Ag₃Sb₄Te₈ (P2/m, #10)
functional: r²SCAN+rVV10
volume: 31.6 Å³ per atom

ordered InSb₀.₅P₀.₅ (I-42d, #122), (101) slab
functional: r²SCAN+rVV10
surface energy: 0.80 J/m²